Calculated properties

Crystal	System	Functional	Formation energy from the elements [eV per atom]
CrTiBr6	2D sheet	DFT (PBEsol)	-1.17